A neutral Ni vacancy (next to 10 Ni and 2 Ti) in TiNi7 (space group Fm-3m) (32-atom cell, Ti-rich) was studied in r2SCAN+rVV10 (remark: doubtful: it includes the strain energy of another functional's geometry), where its energy of formation equals 1.63 eV. Within r2SCAN, Sn on the In site (SnIn) in InGaPSb (space group P3m1) (11.1% Sn doping) is found to have an average DOS within approximately ±0.4 eV of the Fermi level of 0.170 states/eV per atom.